Simulation summary

Within r²SCAN+rVV10, a Zr atom (bonded to 4 N, and to 2 Si of the surface) of intact adsorbed Zr(NMe2)4 on clean Si(100)-p(2×2) with buckled dimers (coverage 0.85 per nm²) is found to have a smallest bonded Zr–N distance of 2.07 Å, a largest bonded Zr–N distance of 2.38 Å, a min. Zr-Si bond length (to surface) of 3.03 Å, a longest adsorbate–surface Zr–Si bond of 3.04 Å and a height h above the top non-H atom of the adsorbate-free slab of 2.0 Å.